Simulation summary

Compound & Symmetry & Case & measured & Functional & Remark & Result \\
\hline
Ba$_{6}$BiSb$_{2}$Br$_{3}$ & C2/m & - & - & DFT-r2SCAN & - & crystal density 4.869 g/cc; mean distance to the closest neighbouring atom 3.461 Å; cell length a 8.736 Å; b 15.13 Å; unit-cell edge length c 8.349 Å; ∠(a, c) of the conventional cell 110.4 deg \\
Ag$_{2}$TlBiCl$_{6}$ (silver thallium bismuth chloride) & R3 & (0001)-plane biaxial strain: +3% & - & DD-PBE0 & - & calculated energy band gap 4.75 eV \\
Y2S & P4/nmm & - & - & MACE-MPA-0 (machine-learned potential) & - & cell volume per atom 25.8 Å^3/atom \\
Hf-Cd compound HfCd & P4/nmm & - & - & optPBE-vdW & - & density of states N(E) averaged over approximately E$_{F}$ ± 0.2 eV 0.584 states/eV per atom \\
Mg$_{2}$BiN (magnesium bismuth nitride) & R$\bar{3}$m & - & - & DFT (LDA) & - & cell volume per atom 17.1 Å^3/atom \\
vanadium aluminium carbide & R$\bar{3}$m & - & V2AlC (MAX phase): band gap = 0 eV (metallic, no gap) & r2SCAN+rVV10 & - & calculated energy band gap 0.00 eV \\
TaSi$_{2}$C$_{3}$ & Imm2 & - & - & DFT-r2SCAN & without LO-TO splitting & highest optical phonon frequency at Γ 780 cm^-1 \\
Ba-Sr-Na compound Ba$_{2}$SrNa & Cmmm & keeping the Ba$_{2}$SrCa lattice & - & DFT-HSE06 & - & calculated energy band gap 0.00 eV \\